DFT results

crystal	system	functional	work function φ [eV]
ScAu	(110) film, about 14 Å thick, with Ti for the outermost Sc	DFT (PBEsol)	4.13